First-principles data

According to WC, the point defect Sr_La in orthorhombic LaLuO3 (space group Pnma) (1/8 substitution) (remark: doubtful: it includes the strain energy of another functional's geometry) has a substitution energy of 3.10 eV.
At the r²SCAN+rVV10 level, Pb substituting for In in Sr5InGe2 (space group Fmmm) (1 in 4) shows a DOS near E_F (about ±0.4 eV) of 0.674 states/eV per atom.
At the r2SCAN level, a (1 0 0)-oriented orthorhombic Fe3Ni surface (space group Immm) (8.6 Å thick) (remark: doubtful: it includes the strain energy of another functional's geometry) shows an E_surf of 2.45 J m⁻².
At the r2SCAN level, the point defect Cu_Sn in LN-type ZnSnO3 (1/8 substitution) shows a cell length a of 5.240 angstrom, a unit-cell parameter c of 13.97 angstrom, an avg. dopant–NN distance (6 neighbors) of 2.013 angstrom and a change in average atomic volume of -1.459 %.
At the PBEsol level, monoclinic Ti4CN3 (space group P2/c) shows an average volume per atom of 9.4 Å^3/atom.
According to AM05, a (1 0 0)-oriented orthorhombic LaFe2PN surface (space group Cmcm) (5.6 Å thick) (remark: doubtful: it includes the strain energy of another functional's geometry) has an E_surf of 2.08 J m⁻².
According to r2SCAN, a (1 1 0)-oriented orthorhombic CdZnS2 surface (space group Pmn2_1) (13.7 Å thick) has a calculated lowest direct band-gap energy E_dir of 2.193 eV.
According to HSE06, the neutral point defect Pb_i in monoclinic Pb2HfTiO6 (space group Cm) (supercell size: 30 atoms) (remark: doubtful: the cell, or its vacuum, may be too small for this result) has a calculated largest spacing between adjacent energy levels near the Fermi level of 1.205 eV and a calculated ε(lowest unoccupied) − ε(highest occupied) of 0.000 eV.
According to HSE06, the neutral point defect Cu_Rh in cubic RhCu7 (space group Fm-3m) (Rh-rich limit, 32-atom supercell) (remark: doubtful: it includes the strain energy of another functional's geometry) has an E_form of -0.07 eV.
At the mBEEF level, monoclinic Al8Sb3P5 (space group C2) shows a harmonic mean of the directional hole effective masses of 0.380 m₀.
At the HSE06 level, a (0 0 1)-oriented orthorhombic Cs2PdH2 surface (space group Pnnm) (10.8 Å thick) shows a calculated E_gap of 2.28 eV.
According to HSE06, a (1 0 0)-oriented orthorhombic NbAu surface (space group Cmme) (3.6 Å thick) has a work function φ of 4.20 eV.
According to PBEsol, LiGaO2 (space group R3m) (remark: doubtful) has a static dielectric constant ε_0 of 10.5. Experimentally, LiGaO2 (Pna21) has a static permittivity of 8.5 (for longitudinal-wave transducer element).
At the HSE06 level, Na3NbSe4 (space group I-43m) shows an average volume per atom of 26.2 Å^3/atom.
At the r2SCAN level, the (100) surface of RhAsTe (space group Pca21) (9.2 Å film) shows an IP of 4.93 eV.
According to MS2, the neutral point defect V_Li in rhombohedral LiSnS2 (space group R-3m) (28-atom simulation cell, with respect to the elemental phases) (remark: doubtful: it includes the strain energy of another functional's geometry) has an E_form of 1.81 eV.
According to r2SCAN, a (0 1 0)-oriented orthorhombic Hf5ZrRu6 surface (space group Cmmm) (20.5 Å thick) has an E_surf of 2.52 J m⁻².
At the TM level, the point defect Ru_Sr (4-fold site) in orthorhombic SrHfO3 (space group Cmcm) (1/8 substitution) shows a total spin magnetic moment of the cell of 2 μB and a maximum local spin moment of 1.639 μB.
At the r2SCAN level, the (11-20) surface of NiCu3Al3 (space group R3m) (5.4 Å film) shows an E_surf of 1.51 J m⁻².
At the PET-MAD-S 1.6 (machine-learned potential) level, tetragonal Zr2PdH2 (space group I4/mmm) shows an average volume per atom of 13.0 Å^3/atom.
At the r²SCAN+D3(BJ) level, a (11-20)-oriented trigonal MgCuAs surface (space group P3m1) (6.2 Å thick) shows an E_vac − E_CBM of 4.36 eV.
According to r²SCAN+SOC, the point defect Ag_Al (next to 8 Al and 4 Ti) in r-TiAl2 (1/16 substitution) (remark: doubtful: it includes the strain energy of another functional's geometry) has a substitution energy of 0.64 eV.
According to r2SCAN, the neutral point defect V_Ge (site 5 of 11) in monoclinic SnGe11 (space group Pm) (supercell size: 24 atoms) has a DOS near E_F (about ±0.4 eV) of 0.168 states/eV per atom.
According to r²SCAN+D3(BJ)-ATM, the point defect Nb_Te (site 1 of 2) in tetragonal YAgTe2O8 (space group I-4) (1/8 substitution) has a calculated largest spacing between adjacent energy levels near the Fermi level of 1.329 eV and a calculated ε(lowest unoccupied) − ε(highest occupied) of 0.000 eV.
At the HSE06 level, the point defect Eu_Sr in trigonal SrCaAu2Sn2 (space group P-3m1) (1/6 substitution) shows a substitution energy of -0.04 eV.
At the OFR2 level, the point defect Co_Sn in chalcopyrite ZnSnAs2 (1/10 substitution) shows a total spin magnetic moment of the cell of 1 μB and a maximum local spin moment of 0.975 μB.
At the r2SCAN level, a (11-20)-oriented rhombohedral VPd2Au surface (space group R3m) (6.9 Å thick) shows a DOS near E_F (about ±0.2 eV) of 0.744 states/eV per atom.
At the r2SCAN level, the point defect Ca_Mg in cubic MgZrRhZn (space group F-43m) (1/8 substitution) shows a DOS near E_F (about ±0.4 eV) of 0.594 states/eV per atom.
At the MACE-MPA-0 (machine-learned potential) level, SrLa4Te5 (space group I4/mmm) shows an arithmetic mean of the Voigt and Reuss shear moduli of 23.37 GPa, an E_Hill of 60.60 GPa, an elastic tensor component C11 of 80.64 GPa, an elastic tensor component C12 of 57.36 GPa, an elastic tensor component C13 of 10.93 GPa and an elastic tensor component C33 of 127.0 GPa.
At the DD-RSH-CAM level, the neutral point defect O_i in monoclinic K2CdN12 (space group C2/m) (supercell size: 45 atoms) shows a calculated ε(lowest unoccupied) − ε(highest occupied) of 5.095 eV, a total spin magnetic moment of the cell of 2 μB and a maximum local spin moment of 0.685 μB.
According to PBEsol, the point defect Au_Ag in cubic Mg2NiAg (space group Fm-3m) (1/8 substitution) has a DOS near E_F (about ±0.4 eV) of 0.421 states/eV per atom.
According to PBEsol, the neutral point defect V_Hf in orthorhombic Hf2TiNi4Ge4 (space group Immm) (supercell size: 33 atoms) has a DOS near E_F (about ±0.4 eV) of 0.553 states/eV per atom.